1. WSe3 (space group Pm-3m), (001) in-plane biaxial strain of +2.4%, no out-of-plane cell relaxation: PET-OMAD-S (machine-learned potential) elastic strain energy 21.00 meV/atom, average in-plane normal stress (+ tensile, − compressive) 4.455 GPa
2. WRu2Si (space group P4/mmm): WC (remark: doubtful: it includes the strain energy of another functional's geometry) ΔE_f -0.38 eV per atom
3. Ca2Sn2SbP (space group P4mm): PET-MAD-S 1.6 (machine-learned potential) bulk elastic modulus 41 GPa
4. Mg3Ca (space group Pm-3m): PET-OMAD-S (machine-learned potential) (remark: without LO-TO splitting) top zone-centre optical mode 221 cm⁻¹